[harmonic transition-state theory on optB88-vdW//rev-vdW-DF2] the reaction CH3CH(CH3)OH* → CH3C(CH3)OH* + H* on Ru(0001) precovered with 0.6 cymene per nm², 1.59 nm² cell, cymene: p-cymene (remark: the same calculation in rev-vdW-DF2 missed its lab check on clean surfaces' barriers; any barrier to entering the layer is left out; may be too fast, as any rise to the separated fragments isn't counted): log10 of the reactive uptake coefficient at 300 °C, excluding site blocking by the layer = -3.5
[r2SCAN meta-GGA] zinc at the Σ7 (111) twist boundary in face-centered cubic copper, solute coverage of one atom per 1.16 nm² (remark: only its sign was checked against measurements): Rice-Wang strengthening energy per solute atom (positive = strengthening, negative = embrittling), solute in its most stable site on either fracture surface = -0.20 eV, ΔW_sep per unit area with the solute on its preferred fracture surface, at the most stable site = -0.03 J/m^2